1. PdMnTe₄ [C2/m]: r2SCAN+rVV10 exfoliation energy 28.85 meV/Å²
2. Sb₂TeS₅ [Pmmn]: r2SCAN+rVV10 exfoliation energy 26.9 meV/Å², exfoliation energy excluding the vdW contribution 13.36 meV/Å²
3. Bi₂CaSe₄ [R3̄m]: r2SCAN+rVV10 exfoliation energy 17.9 meV/Å², exfoliation energy excluding the vdW contribution 3.72 meV/Å²
4. lead sulphide [Pnma]: r2SCAN+rVV10 exfoliation energy 29.8 meV/Å²